Simulation summary

the SiHF⁺ + Cl dissociation pathway of isolated SiHFCl⁺ was studied in ωB97M-V//ωB97X-D3(BJ) (remark: not checked against measurements), where its dissociation energy at 0 K equals 4.79 eV.

Within ωB97M-V//ωB97X-D3(BJ), the gas-phase dissociation Mo(allyl)(CO)⁺ → Mo(CO) + allyl⁺ (remark: not checked against measurements; a ground state's spin is unsure) is found to have a dissociation energy at 0 K of 4.67 eV.

Within ωB97M-V//ωB97X-D3(BJ), the gas-phase dissociation tBu-dad⁺ → (CH3)3CNCHCNC(CH3)3⁺ + H (parent molecule: 1,4-di-tert-butyl-1,4-diazabutadiene) (remark: not checked against measurements; the ion is at best metastable) is found to have a dissociation energy at 0 K of 1.23 eV.

the OsOCl⁺ + Cl dissociation pathway of isolated OsOCl2⁺ was studied in ωB97M-V//ωB97X-D3(BJ) (remark: not checked against measurements; includes a large, rough spin-orbit shift; a ground state's spin is unsure), where its dissociation energy at 0 K equals 3.86 eV.

the gas-phase dissociation Si2H5(NiPr2)⁻ → SiH3SiHN(CH(CH3)2)2 + H⁻ (parent molecule: (diisopropylamino)disilane) was studied in ωB97M-V//ωB97X-D3(BJ) (remark: not checked against measurements; the ion is at best metastable), where its dissociation energy at 0 K equals 2.23 eV.

the gas-phase dissociation IrCl2Br⁻ → IrCl2⁻ + Br was studied in ωB97M-V//ωB97X-D3(BJ) (remark: not checked against measurements; a ground state's spin is unsure), where its dissociation energy at 0 K equals 2.30 eV.

Within ωB97M-V//ωB97X-D3(BJ), the gas-phase dissociation Rh(EtCp)(cod)⁻ → Rh(cod) + EtCp⁻ (cod: 1,5-cyclooctadiene) (remark: not checked against measurements; the ion is at best metastable) is found to have a dissociation energy at 0 K of 2.00 eV.

Within ωB97M-V//ωB97X-D3(BJ), the gas-phase dissociation InMe2(NEt2)⁻ → InMe(NEt2)⁻ + CH3 (remark: not checked against measurements) is found to have a dissociation energy at 0 K of 1.46 eV.